Within HSE06 hybrid DFT, WCoGe (P6$_{3}$mc) is found to have a C$_{33}$ of 250.6 GPa, a C$_{44}$ of 72.20 GPa, a Poisson's ratio from the Hill-averaged bulk and shear moduli of 0.301, a polycrystalline longitudinal sound velocity of 4.996 km s⁻¹, a polycrystalline transverse sound velocity of 2.667 km s⁻¹ and an elastic-constant Debye temperature T$_{D}$ of 373.1 K.
NbNiSi (P6$_{3}$mc) was studied in DFT (PBEsol), where its C$_{33}$ equals 275.6 GPa, its C$_{44}$ equals 104.6 GPa, its directionally averaged bare plasma frequency equals 2.434 eV, its ω$_{p}$ (basal plane) equals 1.729 eV, its c-axis Drude plasma frequency equals 3.434 eV and its product of resistivity and electron mean free path, averaged over directions equals 19.54 10⁻¹⁶ Ω m².
Zr$_{4}$GaSiC$_{2}$ (P$\bar{6}$m2) was studied in DFT (PBEsol), where its C$_{33}$ equals 256.7 GPa, its C$_{44}$ equals 105.8 GPa, its Poisson's ratio from the Hill-averaged bulk and shear moduli equals 0.229, its polycrystalline longitudinal sound velocity equals 6.691 km s⁻¹, its polycrystalline transverse sound velocity equals 3.969 km s⁻¹ and its elastic-constant Debye temperature T$_{D}$ equals 517.2 K.
NbAg$_{4}$ (I4/m) was studied in HSE06 hybrid DFT, where its C$_{33}$ equals 150.7 GPa, its C$_{44}$ equals 41.51 GPa, its Poisson's ratio from the Hill-averaged bulk and shear moduli equals 0.374, its polycrystalline longitudinal sound velocity equals 4.022 km s⁻¹, its polycrystalline transverse sound velocity equals 1.802 km s⁻¹ and its elastic-constant Debye temperature T$_{D}$ equals 233.5 K.
Within DFT (PBEsol), Hf$_{4}$RhIn (P4/mmm) is found to have a C$_{33}$ of 143.8 GPa, a C$_{44}$ of 83.51 GPa, a directionally averaged bare plasma frequency of 3.724 eV, an ω$_{p}$ (basal plane) of 4.266 eV, a c-axis Drude plasma frequency of 2.282 eV and a product of resistivity and electron mean free path, averaged over directions of 15.92 10⁻¹⁶ Ω m².
Within DFT (PBEsol), Al5P4Sb (R3m) is found to have a C$_{33}$ of 151.6 GPa, a C$_{44}$ of 34.37 GPa, a Poisson's ratio from the Hill-averaged bulk and shear moduli of 0.287, a H$_{V}$ (empirical estimate) of 5.750 GPa, a polycrystalline longitudinal sound velocity of 6.655 km s⁻¹ and a polycrystalline transverse sound velocity of 3.640 km s⁻¹.
Cr3N2 (R-3m) was studied in DFT (PBEsol), where its C$_{33}$ equals 763.2 GPa, its C$_{44}$ equals 160.4 GPa, its Poisson's ratio from the Hill-averaged bulk and shear moduli equals 0.257, its polycrystalline longitudinal sound velocity equals 9.171 km s⁻¹, its polycrystalline transverse sound velocity equals 5.245 km s⁻¹ and its elastic-constant Debye temperature T$_{D}$ equals 847.6 K.
Within HSE06 hybrid DFT, V$_{2}$CSn MAX phase (P6$_{3}$/mmc) is found to have a C$_{33}$ of 277.4 GPa, a C$_{44}$ of 91.33 GPa, a Poisson's ratio from the Hill-averaged bulk and shear moduli of 0.273, a polycrystalline longitudinal sound velocity of 5.976 km s⁻¹, a polycrystalline transverse sound velocity of 3.341 km s⁻¹ and an elastic-constant Debye temperature T$_{D}$ of 467.5 K.
TaRh$_{2}$Ga (I4/mmm) was studied in HSE06 hybrid DFT, where its C$_{33}$ equals 416.4 GPa, its C$_{44}$ equals 98.32 GPa, its Poisson's ratio from the Hill-averaged bulk and shear moduli equals 0.322, its polycrystalline longitudinal sound velocity equals 5.428 km s⁻¹, its polycrystalline transverse sound velocity equals 2.784 km s⁻¹ and its elastic-constant Debye temperature T$_{D}$ equals 380.1 K.
Within DFT (PBEsol), SrCuPF (P4/nmm) is found to have a C$_{33}$ of 94.76 GPa, a C$_{44}$ of 48.40 GPa, a Poisson's ratio from the Hill-averaged bulk and shear moduli of 0.274, a polycrystalline longitudinal sound velocity of 5.043 km s⁻¹, a polycrystalline transverse sound velocity of 2.812 km s⁻¹ and an elastic-constant Debye temperature T$_{D}$ of 365.0 K.
Within DFT-LDA, TiSb$_{2}$O$_{6}$F$_{2}$ (P$\bar{3}$) is found to have a C$_{33}$ of 51.26 GPa, a C$_{44}$ of 8.55 GPa and a Poisson's ratio from the Hill-averaged bulk and shear moduli of 0.344.
Ru$_{2}$Ge (P$\bar{6}$2m) was studied in DFT (PBEsol), where its C$_{33}$ equals 358.8 GPa, its C$_{44}$ equals 120.0 GPa, its Poisson's ratio from the Hill-averaged bulk and shear moduli equals 0.345, its polycrystalline longitudinal sound velocity equals 5.798 km s⁻¹, its polycrystalline transverse sound velocity equals 2.818 km s⁻¹ and its elastic-constant Debye temperature T$_{D}$ equals 390.4 K.
InAlMo2O8 (P-3m1) was studied in DFT (PBEsol), where its C$_{33}$ equals 37.27 GPa, its C$_{44}$ equals 19.37 GPa, its Poisson's ratio from the Hill-averaged bulk and shear moduli equals 0.260, its polycrystalline longitudinal sound velocity equals 4.447 km s⁻¹, its polycrystalline transverse sound velocity equals 2.531 km s⁻¹ and its elastic-constant Debye temperature T$_{D}$ equals 332.1 K.
GaAlPN (P$\bar{4}$m2) was studied in r2SCAN meta-GGA, where its C$_{33}$ equals 181.4 GPa, its C$_{44}$ equals 97.30 GPa, its Poisson's ratio from the Hill-averaged bulk and shear moduli equals 0.253, its H$_{V}$ (empirical estimate) equals 11.40 GPa, its polycrystalline longitudinal sound velocity equals 7.659 km s⁻¹ and its polycrystalline transverse sound velocity equals 4.406 km s⁻¹.
Within DFT (PBEsol), BaAu$_{2}$AgZn$_{2}$ (P$\bar{3}$m1) is found to have a C$_{33}$ of 88.00 GPa, a C$_{44}$ of 24.61 GPa, a directionally averaged bare plasma frequency of 4.774 eV, an ω$_{p}$ (basal plane) of 5.492 eV, a c-axis Drude plasma frequency of 2.838 eV and a product of resistivity and electron mean free path, averaged over directions of 18.13 10⁻¹⁶ Ω m².
Within DFT (PBEsol), AlB2-type ScB2 (P6/mmm) is found to have a C$_{33}$ of 382.0 GPa, a C$_{44}$ of 195.3 GPa, a Poisson's ratio from the Hill-averaged bulk and shear moduli of 0.123, a polycrystalline longitudinal sound velocity of 11.21 km s⁻¹, a polycrystalline transverse sound velocity of 7.351 km s⁻¹ and an elastic-constant Debye temperature T$_{D}$ of 1118 K. In experiments on ScB2 (P6/mmm), the Debye temperature is 1020 K (AlB2 type).